Task: estimate the DFT-r2SCAN result for Cl2 F2 Pd1 Rb2 (Pmm2, no. 25).
Answer: cell parameter a 3.926 Å, lattice constant b 6.783 Å and c 6.776 Å

Task: estimate the r2SCAN+D3(BJ) result for a substitutional niobium impurity at the hafnium site (Nb_Hf) in Hf2 P1 Se2 (R3̄m, no. 166) (1 out of 14).
Answer: cell parameter a 3.690 Å, c 27.57 Å, average distance from the dopant site to its 6 nearest neighbors 2.613 Å and relative change in volume per atom -0.350 %

Task: estimate the DFT-r2SCAN result for Cu3AsSe4 (I-42m).
Answer: cell parameter a 5.566 Å and c 11.05 Å
Experimentally, it has a = 5.57, c = 10.957 Å (tetragonal, sphalerite-like).

Q: What does DFT-r2SCAN give for a substitutional chromium impurity at the magnesium site (Cr_Mg) in Bi2 Mg1 O6 (P4₂/mnm, no. 136) (1 out of 4)?
A: The cell parameter a is 4.845 Å, the c is 9.826 Å, the average distance from the dopant site to its 6 nearest neighbors is 2.007 Å and the relative change in volume per atom is 0.461 %.

Task: estimate the DFT-r2SCAN result for a substitutional copper impurity at the ruthenium site (Cu_Ru) in Co1 Ru1 Si3 V1 (R3m, no. 160) (1 out of 4).
Answer: cell parameter a 3.844 Å, c 19.46 Å, average distance from the dopant site to its 8 nearest neighbors 2.405 Å and relative change in volume per atom -0.899 %

Task: estimate the DFT-r2SCAN result for a substitutional mercury impurity at the copper site (Hg_Cu) in Ba1 Cu2 Ge1 Se4 (P3₁21, no. 152) (1 out of 6).
Answer: cell parameter a 6.544 Å, c 16.69 Å, average distance from the dopant site to its 4 nearest neighbors 2.868 Å and relative change in volume per atom 3.603 %

Q: What does DFT-r2SCAN give for Cu substituting for Mo in wolframite-type NiMoO4 (P2/c) (1 in 4) (remark: not the ground state)?
A: The cell parameter a is 4.441 Å, the lattice constant b is 5.494 Å, the c is 4.892 Å, the average distance from the dopant site to its 6 nearest neighbors is 2.021 Å and the relative change in volume per atom is -5.153 %.

Task: estimate the DFT-r2SCAN result for As1 Li1 Sn1 (R3̄m, no. 166).
Answer: cell parameter a 4.214 Å and c 26.02 Å

Task: estimate the DFT-r2SCAN result for a substitutional rhenium impurity at the gallium site (Re_Ga) in L21 FeCo₂Ga (1 out of 8).
Answer: cell parameter a 5.700 Å, average distance from the dopant site to its 8 nearest neighbors 2.446 Å and relative change in volume per atom 1.511 %

Q: What does DFT-HSE06 give for F6 Ge1 Hg1 (R3̄, no. 148)?
A: The cell parameter a is 5.341 Å and the c is 14.22 Å.

Task: estimate the DFT-r2SCAN result for Te (P3121).
Answer: cell parameter a 4.605 Å and c 5.911 Å
Experimentally, it has a = 4.457, c = 5.927 Å (hexagonal).

Q: What does DFT-r2SCAN give for a B atom occupying a Zn lattice site (site 1 of 2) in monoclinic zinc diarsenide (1 in 16)?
A: The cell parameter a is 9.182 Å, the lattice constant b is 7.624 Å, the c is 8.023 Å, the average distance from the dopant site to its 4 nearest neighbors is 2.171 Å and the relative change in volume per atom is -1.766 %.